crystal  space group  method  absorption cross section per unit volume of a small sphere in water from 400 to 700 nm [μm²/μm³]  absorption cross section per unit volume of a small sphere in water from 700 to 1350 nm [μm²/μm³]
Pt3SnBi2  Cmcm, No. 63  r2SCAN  18  3.1
Y3Se4  C2/m, No. 12  r2SCAN+rVV10  2.6  20
Cu3GeSeS3  Cm, No. 8  r2SCAN  8.5  15
PrRu2Ge2  I4/mmm, No. 139  r2SCAN  17  7.7
La2MgAl  Fm-3m  r2SCAN  14  3.9
CaNi4Zn  F-43m, No. 216  r2SCAN  22  3.8
EuRu4P12  Im-3  r2SCAN  4.7  3.7
HfZrSbP  P-3m1  r2SCAN  13  5.8
Sr2IrB10  Pbam  r2SCAN  13  9.4
HoGa3  P63/mmc, No. 194  r2SCAN  9.4  2.6
Pd15P2  R-3, No. 148  r2SCAN  17  4.1
La2Ni2Pt5In  P4/mbm, No. 127  r2SCAN  14  4.4
Cu5Ge  C2/m, No. 12  r2SCAN  21  2.7
Ba2SrAg3O6  P4/mmm, No. 123  r2SCAN  12  16
LiRu2B2  P4/mbm, No. 127  r2SCAN  13  4.0
BaPtIn2Ge  I4mm, No. 107  r2SCAN  18  7.2
La8As3Te4S  R-3m  r2SCAN+rVV10  8.7  20
ZrAgGa  P-62m, No. 189  r2SCAN  17  4.2
HgAsP  Cm  r2SCAN+rVV10  7.0  2.3
Hf3Co2Rh  P4/mmm, No. 123  r2SCAN  12  8.4
Zr6Ga2B  P-62m  r2SCAN  16  4.5
Ni2ZnGa  Fm-3m  r2SCAN  27  7.1
ZrSbS4  C2/m, No. 12  r2SCAN+rVV10  10  5.1
Sc8OSe4S3  R-3m, No. 166  r2SCAN  35  7.4
Y3Pd12Ag  P4/mmm, No. 123  r2SCAN  11  7.4
SrPd9Sb2  I41/amd, No. 141  r2SCAN  19  5.0
Mg3Ni4Ga  I4/mmm, No. 139  r2SCAN  24  6.1
Ba2Cu3GaSn4  P-4m2, No. 115  r2SCAN  16  7.7
MgPd6Pt2  P42/mnm  r2SCAN  16  3.1
hafnium(IV) telluride  R-3m, No. 166  r2SCAN+rVV10  20  2.1
La2Ni3OsSi4  P-4m2, No. 115  r2SCAN  17  6.2
CaCuAu  P-6m2, No. 187  r2SCAN  22  12